1. α-quartz SiO2 [P3221], Os on Si's site, charge +1, spin 1/2, about C2 symmetry, nucleus: O with 1 Si at 1.67 Å and 1 Os at 1.83 Å, 1.83 Å from the atom with the most spin, mean of 2 alike: r2SCAN on HSE06 geometries (remark: in a test radical the isotropic part was over 25% off the all-electron value) isotropic ¹⁷O hyperfine coupling a -13.7 MHz, axial ¹⁷O hyperfine coupling b (A∥ = a + 2b) -17.9 MHz
2. monoclinic HfO2 [P21/c], Au on Hf's site, charge +2, spin 1/2, about C1 symmetry, nucleus: O with 1 Au at 2.01 Å and 2 Hf at 2.16 to 2.22 Å, 2.64 Å from the atom with the most spin: DD-PBE0 on HSE06 geometries isotropic ¹⁷O hyperfine coupling a -5.47 MHz, axial ¹⁷O hyperfine coupling b (A∥ = a + 2b) -6.01 MHz, quadrupole coupling eQVzz/h of ¹⁷O -11.0 MHz, net spin on the atom (in its Voronoi cell) 0.033 electrons
3. alpha-aluminum oxide, carbon-nitrogen pair (C$_{Al}$–N$_{O}$), charge +1, spin 1/2, about C1 symmetry, nucleus: O with 4 Al at 1.84 to 2.03 Å, 2.79 Å from the atom with the most spin: DD-PBE0 on HSE06 geometries (remark: this charge is never the stable one) isotropic ¹⁷O hyperfine coupling a -4.13 MHz, axial ¹⁷O hyperfine coupling b (A∥ = a + 2b) -3.77 MHz, quadrupole coupling eQVzz/h of ¹⁷O 2.60 MHz, net spin on the atom (in its Voronoi cell) 0.020 electrons